Calculated properties

Q: What does r²SCAN+rVV10 give for BaAg2SnAs (space group I4mm)?
A: The volume is 24.8 Å^3/atom.

Task: estimate the DFT (r2SCAN) result for Na2BeSnAs2 (space group P3m1).
Answer: volume 23.1 Å^3/atom